Within r²SCAN ΔSCF on r²SCAN+rVV10 geometries, an O atom (bonded to Ru) of intact adsorbed RuO4 on pristine Pd(111) (adsorbate coverage of 0.95 per nm²) (remark: not checked against measurements) is found to have an O 1s BE shift, initial-state part (adsorbate-free surface WF added, reference: O bonded to Ru in gas-phase RuO4) of -1.46 eV.
Within r²SCAN ΔSCF on r²SCAN+rVV10 geometries, an O atom (in Cl2MoO2; bonded to Mo; accepting an H bond from O) of reacted MoO2Cl2 (split into Cl2MoO (on O) and O (on Si)) on Si(111) surface with each topmost Si atom capped by one OH (adsorbate coverage of 0.87 per nm²) (remark: not checked against measurements; an idealized termination; other products may be lower) is found to have an initial-state contribution to the O 1s core-level shift relative to O bonded to Mo in gas-phase MoO2Cl2 of -1.52 eV.